HSE06 hybrid DFT gives substitutional Cr on the C site in Si2CN4 (Aea2) a shortest Cr–N separation, defect charge +2 of 1.58 Å, an off-center distance of the Cr dopant, charge state +2 of 1.15 Å, a shortest Cr–N separation, defect charge +1 of 1.60 Å, an off-center distance of the Cr dopant, charge state +1 of 1.03 Å, a shortest Cr–N separation, defect charge 0 of 1.64 Å and an off-center distance of the Cr dopant, charge state 0 of 0.95 Å.